First-principles data

At the r2SCAN+rVV10 level, Cl$_{6}$Cs$_{2}$CuIn (I4/mmm) shows an enthalpy of formation of -1.7 eV per atom.
At the DFT (PBE) level, Hf3Ge2B4 (P-3m1) shows an enthalpy of formation of -0.7 eV per atom.
According to DFT (PBE), Fe$_{2}$O$_{6}$Sc (P$\bar{3}$1m) has an enthalpy of formation of -1.8 eV per atom.
According to DFT (r2SCAN), C$_{4}$FeGd$_{2}$Mn (Pmm2) has an enthalpy of formation of -0.3 eV per atom.
According to hybrid DFT (HSE06), NaFeS2 (I-42d) has an enthalpy of formation of -0.9 eV per atom.
According to r2SCAN+D4, (C$_{2}$Cl$_{6}$)(Cl$_{2}$)$_{2}$(NH$_{3}$)$_{2}$ (P$\bar{3}$m1) has an enthalpy of formation of -0.3 eV per atom.
At the DFT (r2SCAN) level, N$_{4}$OsTh$_{2}$ (I4/mmm) shows an enthalpy of formation of -1.2 eV per atom.
At the optB86b-vdW level, Hg$_{2}$Se (C2/c) shows an enthalpy of formation of 0.0 eV per atom.
At the r2SCAN+U level, NaCrO2(SO4) (Ama2) shows an enthalpy of formation of -1.7 eV per atom.
According to r2SCAN+U, LiMn2F6 (P42nm) has an enthalpy of formation of -2.9 eV per atom.
According to hybrid DFT (HSE06), CoCrO$_{5}$V (C2/c) has an enthalpy of formation of -2.2 eV per atom.
According to DFT (r2SCAN), C$_{2}$CrSm (Amm2) has an enthalpy of formation of -0.2 eV per atom.
As measured, Pb(OH)2 (orthorhombic) has a formation enthalpy of -514.6 kJ/mol, or -1.067 eV/atom (298 K). According to r2SCAN+rVV10, plumbous hydroxide (Pna2$_{1}$) has an enthalpy of formation of -1.1 eV per atom.
Measurements on MoCl3 (phase not stated) find a formation enthalpy of -94 kcal/mol, or -1.02 eV/atom. At the r2SCAN+U+rVV10 level, molybdenum(III) chloride (R32) shows an enthalpy of formation of -1.3 eV per atom.
At the r2SCAN+rVV10 level, AgRb$_{2}$S$_{4}$Ta (Fddd) shows an enthalpy of formation of -1.2 eV per atom.
According to DFT (r2SCAN), C14 Laves phase Mo$_{2}$Ni$_{3}$Si has an enthalpy of formation of -0.3 eV per atom.
At the DFT (r2SCAN) level, CsF$_{5}$H$_{4}$ (Fdd2) shows an enthalpy of formation of -2.0 eV per atom.
According to DFT (r2SCAN), HfW2C3 (P-3m1) has an enthalpy of formation of -0.2 eV per atom.
According to DFT (r2SCAN), AuLaSn (P6$_{3}$mc) has an enthalpy of formation of -1.0 eV per atom.
At the r2SCAN+rVV10 level, Ag$_{2}$STeTl$_{2}$ (Pmn2$_{1}$) shows an enthalpy of formation of -0.2 eV per atom.
According to DFT (PBE), Be$_{3}$Cd$_{2}$P$_{10}$Si$_{5}$ (C2) has an enthalpy of formation of -0.3 eV per atom.
At the DFT (r2SCAN) level, H$_{5}$HfV$_{2}$ (R3) shows an enthalpy of formation of -0.3 eV per atom.
At the DFT (PBE) level, CFe$_{2}$SiU (Cmcm) shows an enthalpy of formation of -0.4 eV per atom.
At the DFT (r2SCAN) level, K$_{3}$O$_{7}$Os$_{2}$ (I4/mmm) shows an enthalpy of formation of -1.5 eV per atom.